Computed values

r2SCAN+rVV10 predicts that amorphous Ti0.88La0.12O1.94 (remark: a learned potential made the glass; this method failed its lab check; its conductivities tend to be low) has a Allen-Feldman thermal conductivity (600 K) of 1.28 W/(m K).

r2SCAN+rVV10 gives amorphous Si–N–H (83 at.% Si, 7 at.% N and 10 at.% H, ρ = 2.344 g/cm³) (remark: a learned potential made the glass) a Cahill-Pohl minimum thermal conductivity at 300 K of 1.1 W/(m K), a Cahill-Pohl minimum thermal conductivity at high temperature of 1.3 W/(m K), a longitudinal speed of sound of 7.62 km/s and a transverse speed of sound of 4.29 km/s.